With r2SCAN0, we obtain for CeB4 (P4/mbm) a formation energy of -0.67 eV/atom. Calculations on orthorhombic W₂BiEuO₉ (Pnma) with r2SCANh yield a formation energy of -2.35 eV/atom. Calculations on PrLuSe3 (Cmcm) with OFR2 yield a formation energy of -2.01 eV/atom. Calculations on Li2TiGeO5 (P4/nmm) with B3LYP yield a computed band gap of 5.75 eV.